Calculated properties

According to r²SCAN+rVV10, HfCl4 adsorbed on a full inhibitor layer of aniline (bound by aniline → C6H6N* + ½ H2; 4.0 per nm²) on Ru(0001), with a quarter layer of O in hcp hollows (2×2) (1.76 nm² cell) has a shortest Hf–C distance between the molecule and an inhibitor (Hf in the molecule, C in the inhibitor) of 3.19 Å, a Hf height of the precursor above the pristine layer's top heavy atom of 1.9 Å and a Bader charge of the adsorbate of -0.03 e.

According to rev-vdW-DF2//r²SCAN+rVV10, the reaction Ru(C6H6)(chd·H)* + H2 → Ru(chd·H)(H2)* + C6H6 (with the co-reactant's H-H bond parted) on amorphous HfO₂ surface with an OH density of 6.7 nm⁻² and chemisorbed O-Ru(C₆H₆)(chd·H)* formed when Ru(C₆H₆)(chd) reacts at O-H* with H transferred to the chd ligand (A = 1.19 nm² per cell) (remark: not checked against measurements; a structure isn't fully relaxed; one patch of a glass that a learned potential made) has a reaction energy before product desorption, relative to the separated reactants of -0.37 eV, a reaction energy to the fully separated products, referenced to the separated reactants of 0.28 eV and a by-product desorption energy of 0.65 eV.

At the transition-state theory on r²SCAN+rVV10 level, H2 adsorbed on TiN(111), with a full layer of O in the places of the next N, and H on one O in three, carrying the product of O-H* + Ru(acac)2(CO)2 → O-Ru(acac)(CO)2* + Hacac (10 Pa gas pressure, 1.62 nm² cell) (remark: not checked against measurements; the precursor's own reaction is doubtful) shows a log10 of the equilibrium fractional coverage by the intact molecule at 250 °C, ignoring reactions of -7.7.

At the transition-state theory on optB88-vdW//r²SCAN+rVV10 level, MoF6 adsorbed on a full inhibitor layer of butanal (bound by butanal → C4H7O* + ½ H2; 4.0 per nm²), less one molecule per cell, on pristine W(110) (10 Pa gas pressure, 1.48 nm² cell) (remark: not checked against measurements; with estimated vibrations) shows a log10 of the equilibrium fractional coverage by the intact molecule at 400 °C, ignoring reactions of 0.0.

According to transition-state theory on rev-vdW-DF2//r²SCAN+rVV10, the reaction O-H* + Ru(EtCp)2 → O-Ru(EtCp)* + EtCpH (Ru(EtCp)2 = bis(ethylcyclopentadienyl)ruthenium) at a full inhibitor layer of benzotriazole (bound by benzotriazole + OH* → C6H4N3* + H2O; 2.1 per nm²), less one molecule per cell, on a-SiO₂ with a surface OH coverage of 4.1 per nm² (10 Pa gas pressure, 1.45 nm² cell) (remark: not checked against measurements; one patch of a glass that a learned potential made; the reference layer relaxed to a lower form; the slab has a lower form; with estimated vibrations) has a log10 of the rate coefficient for desorption of the gaseous product in s⁻¹ at 250 °C of 5.3 and a base-10 logarithm of the reactive sticking coefficient, 250 °C of -14.4.

According to r²SCAN+rVV10, the reaction Cu-[C4H11Si]* + HfCl4 → Cu-HfCl3* + [C4H11Si]Cl at a full inhibitor layer of butylsilane (bound by SiH3(nBu) → SiC4H11* + ½ H2; 6.1 per nm²) on pristine Cu(111) (A = 1.48 nm² per cell) (remark: not checked against measurements; a surface atom is drawn up, over an unknown barrier; from a constrained structure, not a true saddle) has an energy of the transition state with respect to the separated reactants of 6.48 eV and an energy barrier with respect to the adsorbed state of 6.79 eV.

According to transition-state theory on optB88-vdW//r²SCAN+rVV10, the reaction RuH(dmpd)* + H2 → RuH2* + Hdmpd on Si(100)-(2×1), with one H on each dimer atom, carrying the product of Si-H* + Ru(dmpd)2 → Si-Ru(dmpd)* + Hdmpd (with further changes of bonds) (10 Pa gas pressure, 1.18 nm² cell) (remark: not checked against measurements; a higher saddle may lie on the way; other bonds change too; the precursor's own reaction is doubtful) has a log10 of the rate constant of the reverse reaction in s⁻¹ at 250 °C of 6.8.